| Compound | Symmetry | Theory | Result |
|---|---|---|---|
| Ba2MgBiAs (barium magnesium bismuth arsenide) | Cmc21, no. 36 | r2SCAN+rVV10 | absolute value of the nuclear quadrupole coupling constant of bismuth 383 MHz; highest pure quadrupole resonance frequency of bismuth 62.2 MHz; arsenic electric field gradient (Vzz) -7.61 ×10²¹ V/m²; quadrupole asymmetry parameter for arsenic 0.69; absolute value of the nuclear quadrupole coupling constant of arsenic 57.3 MHz; highest pure quadrupole resonance frequency of arsenic 30.8 MHz |
| ordered TlAgSe1.5S0.5 | C2, no. 5 | r2SCAN+rVV10 | absolute value of the nuclear quadrupole coupling constant of sulfur 14.0 MHz; highest pure quadrupole resonance frequency of sulfur 7.58 MHz |
| MnLiPO4 | Pnma, no. 62 | r2SCAN+U | absolute value of the nuclear quadrupole coupling constant of manganese 29.2 MHz; highest pure quadrupole resonance frequency of manganese 8.58 MHz; phosphorus electric field gradient (Vzz) -1.65 ×10²¹ V/m²; quadrupole asymmetry parameter for phosphorus 0.43 |
| ordered CsSr0.5Ca0.5F3 | P4/mmm, no. 123 | DFT (r2SCAN) | absolute value of the nuclear quadrupole coupling constant of strontium 33.3 MHz; highest pure quadrupole resonance frequency of strontium 5.55 MHz; calcium electric field gradient (Vzz) -2.51 ×10²¹ V/m²; quadrupole asymmetry parameter for calcium 0.00; absolute value of the nuclear quadrupole coupling constant of calcium 2.48 MHz; highest pure quadrupole resonance frequency of calcium 0.531 MHz |
| Ta3MnAl2C (tantalum manganese aluminum carbide) | Fd-3m, no. 227 | DFT (r2SCAN) | absolute value of the nuclear quadrupole coupling constant of manganese 13.0 MHz; highest pure quadrupole resonance frequency of manganese 3.90 MHz; aluminum electric field gradient (Vzz) 0.57 ×10²¹ V/m²; quadrupole asymmetry parameter for aluminum 0.00; absolute value of the nuclear quadrupole coupling constant of aluminum 2.03 MHz; highest pure quadrupole resonance frequency of aluminum 0.608 MHz |
| Ag-Zn-In compound Ag2ZnIn | P4mm, no. 99 | DFT (r2SCAN) | absolute value of the nuclear quadrupole coupling constant of indium 165 MHz; highest pure quadrupole resonance frequency of indium 27.5 MHz |
| Ta6ReTc | I4/mmm | DFT (r2SCAN) | absolute value of the nuclear quadrupole coupling constant of technetium 10.8 MHz; highest pure quadrupole resonance frequency of technetium 1.81 MHz |
| KCu2MnCl6 (potassium copper manganese chloride) | C2/c, no. 15 | r2SCAN+U+rVV10 | absolute value of the nuclear quadrupole coupling constant of copper 31.2 MHz; highest pure quadrupole resonance frequency of copper 17.0 MHz; manganese electric field gradient (Vzz) -2.87 ×10²¹ V/m²; quadrupole asymmetry parameter for manganese 0.19; absolute value of the nuclear quadrupole coupling constant of manganese 22.9 MHz; highest pure quadrupole resonance frequency of manganese 6.82 MHz |
| Ca-Co-In compound CaCoIn4 | Cmcm, no. 63 | DFT (r2SCAN) | absolute value of the nuclear quadrupole coupling constant of cobalt 49.8 MHz; highest pure quadrupole resonance frequency of cobalt 9.70 MHz |
| C8H16CuN2O5 | Pmmn | r2SCAN+rVV10 | absolute value of the nuclear quadrupole coupling constant of copper 66.6 MHz; highest pure quadrupole resonance frequency of copper 37.9 MHz |
| ZnMn2O8 (zinc manganese oxide) | P-3, no. 147 | r2SCAN+rVV10 | absolute value of the nuclear quadrupole coupling constant of manganese 8.48 MHz; highest pure quadrupole resonance frequency of manganese 2.54 MHz |
| La2Rh4PdGe3 (lanthanum rhodium palladium germanide) | P-4m2, no. 115 | DFT (r2SCAN) | absolute value of the nuclear quadrupole coupling constant of palladium 10.3 MHz; highest pure quadrupole resonance frequency of palladium 3.10 MHz |